DFT results

Compound; Space group; Method; Formation energy [eV/atom]
C2 Ga1 S1 Ti4; P-6m2, No. 187; r2SCAN meta-GGA; -1.1
Cu1 Nb1 O3; R-3c, No. 167; r2SCAN meta-GGA; -2.1
Ag4 Cu1; C2/m, No. 12; r2SCAN meta-GGA; 0.0
Ag1 Ba1 Se4 Ta1; P21/m, No. 11; r2SCAN+rVV10; -1.1
Mn1 Np1 O8 Sc2; Cmmm, No. 65; r2SCAN+U; -3.0
Mn3O5F; C2/m; r2SCAN+U; -2.0
Cu1 Ir4 La2 Sn3; P-4m2, No. 115; r2SCAN meta-GGA; -0.6
MnPd4Al; C2/m; r2SCAN meta-GGA; -0.6
S4 Ta1 V1; P2/m, No. 10; r2SCAN+rVV10; -1.1
Hf2ZrGa4; I4/mmm; r2SCAN meta-GGA; -0.5
Co1 Fe6 Pt1; P4/mmm, No. 123; r2SCAN meta-GGA; -0.2
Ga6 La1 Zn1; P4/mmm, No. 123; r2SCAN meta-GGA; -0.4
FeNbO4; C2/m; r2SCAN+U; -2.5
Ca4 F2 O3; C2/m, No. 12; r2SCAN meta-GGA; -3.5
C16H16N6O12; P-1, No. 2; r2SCAN+rVV10; -0.3
TlVPS5; C2/m; r2SCAN meta-GGA; -0.7